Calculated properties

We ran r²SCAN on AlGaHf4N2 (No. 187) and found that its nearest-neighbour Hf–N distance is 2.23 Å, its nearest-neighbour Hf–Ga distance is 2.87 Å and its nearest-neighbour Hf–Al distance is 2.93 Å.